Calculated properties

CsNaMg2As2 (P4mm) / PBEsol (remark: doubtful) / static ε_r 14.1
B6SbP5 (P31m) / r2SCAN+D3(BJ) (remark: doubtful) / static ε_r 9.5
ordered CdSe0.25Te0.75 (I-42m) / r2SCAN+D3(BJ)-ATM (remark: doubtful) / static ε_r 10.5
BaTaNbO6 (Cm), +0.75% uniaxial strain parallel to [001] / PBEsol / static ε_r 15.7